Simulation summary

Within PET-OMAD-S (machine-learned potential), Sn3Si2 [Imma] is found to have a volume of 28.1 Å³ per atom.

AgTeF6 [#225] was studied in PET-MAD-S 1.6 (machine-learned potential), where its volume equals 20.1 Å³ per atom.

CoAg3Ti4 [#21] was studied in PBEsol, where its volume equals 15.5 Å³ per atom.

Within r2SCAN, Rb2In2SeS3 [Pm] is found to have a volume of 26.3 Å³ per atom.

TiTaMo3 [#42] was studied in PET-MAD-S 1.6 (machine-learned potential), where its volume equals 16.2 Å³ per atom.

Mn2V2Cr3Ru [#47] was studied in SevenNet-l3i5 (machine-learned potential), where its volume equals 12.3 Å³ per atom.

Within PBEsol, Ba3ScAlBi4 [#8] is found to have a volume of 36.2 Å³ per atom.

Within PBEsol, InAl2GaBP5 [#8] is found to have a volume of 19.6 Å³ per atom.

Within r2SCAN, La2PdAs [Cmcm] is found to have a volume of 28.1 Å³ per atom.

Cs2LiAgBr3Cl [P4mm] was studied in MACE-MPA-0 (machine-learned potential), where its volume equals 35.7 Å³ per atom.

Within r2SCAN, GaAlSTeSe [P1] is found to have a volume of 26.8 Å³ per atom.

Within PET-OMAD-S (machine-learned potential), Zr2ZnC [#63] is found to have a volume of 15.9 Å³ per atom.